Task: estimate the DFT-PBE result for the (001) surface of TiRuSi (space group Pnma) (7.2 Å film).
Answer: WF 3.63 eV

Task: estimate the DFT-PBE result for the (110) surface of Na3Li3Cl4I2 (space group P2/m) (6.9 Å film).
Answer: ionization energy 5.93 eV

Q: What does vdW-DF2 give for LuTaO4 (space group P2/c) (remark: doubtful: it includes the strain energy of another functional's geometry)?
A: The formation energy per atom is -3.59 eV/atom.

Q: What does DFT-PBEsol give for the (10-11) surface of Fe2O3 (space group R-3c) (5.8 Å film)?
A: The WF is 5.24 eV.
In the lab, Fe2O3 (γ, spinel type, Fd-3m) shows a work function of 3.9 eV.

Q: What does PBE+D3(BJ) give for a trigonal MgZnO₂(11-20) slab (space group P3m1) (film 8.2 angstroms in thickness)?
A: The electron affinity χ is 3.57 eV.

Task: estimate the DFT-PBE result for InAlPAs (space group P3m1).
Answer: Hill-averaged shear modulus G_H 33.38 GPa, VRH Young's modulus 85.03 GPa, c11 109.4 GPa, c12 42.50 GPa, c13 31.86 GPa and c33 132.4 GPa

Q: What does DFT-PBEsol give for the (100) surface of WIrO4 (space group Cmmm) (13.1 Å film)?
A: The density of states within about 0.2 eV of the Fermi energy is 0.493 states/eV per atom.

Q: What does HSE06@PBE give for a 3C-silicon carbide(110) slab (space group F-43m) (d_slab = 20.0 Å, hydrogen termination)?
A: The electron affinity χ is 3.21 eV.